amorphous oxide of Ga and Zn in the atomic ratio 1:1, Zn atom (neighbours O at 1.88, 1.94, 2.03 and 2.12 Å; nearest metal Ga at 2.81 Å; 2.55 Å from the defect) at an O vacancy (charge +2; the missing O was bonded to 1 Ga and 2 Zn; nearest metals Zn at 2.5 Å, Zn at 2.5 Å, Ga at 2.8 Å, Ga at 3.1 Å and Ga at 3.4 Å); r2SCAN ΔSCF (remark: not checked against measurements; a learned potential made the glass; includes a lasting rearrangement of the glass; without the cell's charged background, about 0.2 eV higher per unit of positive charge); E_B(Zn 2p) − ⟨E_B(Zn 2p, defect-free film)⟩ 0.42 eV
amorphous mixed oxide of indium, gallium and zinc in the atomic proportions 1:1:2, Zn atom (with a share of the trapped electrons; neighbours O at 2.03, 2.04 and 2.04 Å; nearest metal In at 2.77 Å; 2.45 Å from the defect) at interstitial H (charge -1; as a hydroxyl; nearest metals Zn at 2.4 Å, Zn at 2.4 Å, Zn at 2.5 Å, Zn at 2.8 Å and In at 2.9 Å); LAK ΔSCF on r2SCAN geometries (remark: not checked against measurements; a learned potential made the glass; it may ionize in a larger cell; metals trap two of the electrons, and in HSE06 such forms are almost never as stable as charge +1; includes a lasting rearrangement of the glass; without the cell's charged background, about 0.2 eV higher per unit of positive charge); E_B(Zn 2p) − ⟨E_B(Zn 2p, defect-free film)⟩ -0.38 eV
amorphous oxide of In and Zn in the atomic ratio 1:2, Zn atom (neighbours O at 1.99, 2.00 and 2.01 Å; H at 1.61 Å; nearest metal Zn at 3.05 Å; 1.61 Å from the defect) at interstitial H (charge -1; as H on metal; nearest metals Zn at 1.6 Å, Zn at 1.8 Å, Zn at 2.5 Å, In at 2.9 Å and Zn at 3.3 Å); HSE06 ΔSCF on r2SCAN geometries (remark: not checked against measurements; a learned potential made the glass; usually not the lowest form at this charge; without the cell's charged background, about 0.2 eV higher per unit of positive charge); E_B(Zn 2p) − ⟨E_B(Zn 2p, defect-free film)⟩ -0.03 eV
amorphous oxide of Ga and Zn in the atomic ratio 1:2, Zn atom (neighbours O at 1.87, 1.96, 2.05 and 2.07 Å; nearest metal Ga at 2.89 Å; 2.5 Å from the defect) at interstitial H (charge +1; as a hydroxyl; nearest metals Zn at 2.5 Å, Zn at 2.5 Å, Zn at 2.5 Å, Zn at 2.8 Å and Zn at 2.8 Å); LAK ΔSCF on r2SCAN geometries (remark: not checked against measurements; a learned potential made the glass; without the cell's charged background, about 0.2 eV higher per unit of positive charge); E_B(Zn 2p) − ⟨E_B(Zn 2p, defect-free film)⟩ 0.58 eV
amorphous oxide of Ga and Zn in the atomic ratio 1:5, Zn atom (with a share of the trapped electrons; neighbours O at 1.99, 2.00 and 2.12 Å; nearest metal Ga at 2.43 Å; 2.71 Å from the defect) at interstitial H (charge -1; as a hydroxyl; nearest metals Zn at 2.4 Å, Zn at 2.6 Å, Zn at 2.7 Å, Zn at 2.7 Å and Zn at 2.7 Å); HSE06 ΔSCF on r2SCAN geometries (remark: not checked against measurements; a learned potential made the glass; metals trap two of the electrons, and in HSE06 such forms are almost never as stable as charge +1; includes a lasting rearrangement of the glass; without the cell's charged background, about 0.2 eV higher per unit of positive charge); E_B(Zn 2p) − ⟨E_B(Zn 2p, defect-free film)⟩ -0.11 eV
non-crystalline InGaZnO4 formed by cooling at 270 kelvin per picosecond, Zn atom (with a share of the trapped electrons; neighbours O at 1.90, 1.96 and 2.00 Å; nearest metal Ga at 2.53 Å; 1.83 Å from the defect) at an O vacancy with one H 2.1 Å away (charge -1; as H on metal; the missing O was bonded to 1 Ga and 3 Zn; the metals nearest to the vacant site are Ga at 1.7 Å, Zn at 1.8 Å, Zn at 2.0 Å, Zn at 2.6 Å and Zn at 2.7 Å); r2SCAN ΔSCF (remark: not checked against measurements; a learned potential made the glass; it may ionize in a larger cell; metals trap two of the electrons, and in HSE06 such forms are almost never as stable as charge +1; includes a lasting rearrangement of the glass; without the cell's charged background, about 0.2 eV higher per unit of positive charge); E_B(Zn 2p) − ⟨E_B(Zn 2p, defect-free film)⟩ -1.06 eV